Simulation summary

[r2SCAN+rVV10] Ba₂InSbSe₅ in Cmc2₁, orthorhombic: electron density of states mass = 0.27 m_e, effective density of conduction states at 300 K = 3.5e+18 per cm³, distance to the next conduction band = 0.18 eV, hole mass = 0.68 m_e, hole density of states mass = 1.2 m_e, effective density of valence states at 300 K = 3.4e+19 per cm³
[r2SCAN] post-perovskite NaZnF₃: electron density of states mass = 0.52 m_e, effective density of conduction states at 300 K = 9.5e+18 per cm³, distance to the next conduction band = 2.56 eV, hole mass = 3.2 m_e, hole density of states mass = 14 m_e, effective density of valence states at 300 K = 1.3e+21 per cm³
[r2SCAN] CaTbCuSe3 in Cmcm: electron density of states mass = 0.89 m_e, effective density of conduction states at 300 K = 2.1e+19 per cm³, distance to the next conduction band = 0.32 eV, hole mass = 0.89 m_e, hole density of states mass = 1.1 m_e, effective density of valence states at 300 K = 2.9e+19 per cm³
[r2SCAN+U+rVV10] Ti3SBr7 in P3m1: electron density of states mass = 2.3 m_e, effective density of conduction states at 300 K = 8.7e+19 per cm³, distance to the next conduction band of its spin = 0.26 eV, distance to the conduction bottom of the other spin = 0.72 eV, hole mass = 5.7 m_e, hole density of states mass = 5.3 m_e
[r2SCAN+rVV10] cadmium gold iodide (CdAu₂I₄) in I4̄, tetragonal: electron density of states mass = 0.19 m_e, effective density of conduction states at 300 K = 2e+18 per cm³, distance to the next conduction band = 1.65 eV, hole mass = 1.0 m_e, hole density of states mass = 2.2 m_e, effective density of valence states at 300 K = 8.1e+19 per cm³
[r2SCAN+rVV10] V2O4(SO4) in Pnma: electron density of states mass = 2.8 m_e, effective density of conduction states at 300 K = 1.2e+20 per cm³, distance to the next conduction band = 0.00 eV, hole mass = 5.2 m_e, hole density of states mass = 4.7 m_e, effective density of valence states at 300 K = 2.6e+20 per cm³
[r2SCAN+rVV10] rubidium sodium magnesium phosphide (RbNaMg₂P₂) in P4mm, tetragonal: electron density of states mass = 0.24 m_e, effective density of conduction states at 300 K = 3e+18 per cm³, distance to the next conduction band = 1.00 eV, hole mass = 0.92 m_e, hole density of states mass = 3.5 m_e, effective density of valence states at 300 K = 1.7e+20 per cm³
[r2SCAN+rVV10] francium silver aluminum chloride (Fr₂AgAlCl₆) in Fm3̄m, cubic: electron density of states mass = 0.34 m_e, effective density of conduction states at 300 K = 4.9e+18 per cm³, distance to the next conduction band = 3.35 eV, hole mass = 1.9 m_e, hole density of states mass = 8.6 m_e, effective density of valence states at 300 K = 6.4e+20 per cm³
[r2SCAN+rVV10] AlAsSe₃ in C2/m, monoclinic: electron density of states mass = 0.65 m_e, effective density of conduction states at 300 K = 1.3e+19 per cm³, distance to the next conduction band = 0.44 eV, hole mass = 0.66 m_e, hole density of states mass = 4.1 m_e, effective density of valence states at 300 K = 2.1e+20 per cm³
[r2SCAN+rVV10] LaGeTe₃ in P2₁/c, monoclinic: electron density of states mass = 0.81 m_e, effective density of conduction states at 300 K = 1.8e+19 per cm³, distance to the next conduction band = 0.30 eV, hole mass = 0.75 m_e, hole density of states mass = 1.2 m_e, effective density of valence states at 300 K = 3.3e+19 per cm³
[r2SCAN] Li2BaNb2O7 in C2/m: electron density of states mass = 1.4 m_e, effective density of conduction states at 300 K = 4e+19 per cm³, distance to the next conduction band = 0.05 eV, hole mass = 3.0 m_e, hole density of states mass = 4.2 m_e, effective density of valence states at 300 K = 2.1e+20 per cm³
[r2SCAN] cesium potassium cadmium hydride (CsKCdH₄) in Cmcm, orthorhombic: electron density of states mass = 0.62 m_e, effective density of conduction states at 300 K = 1.2e+19 per cm³, distance to the next conduction band = 1.01 eV, hole mass = 1.1 m_e, hole density of states mass = 1.5 m_e, effective density of valence states at 300 K = 4.4e+19 per cm³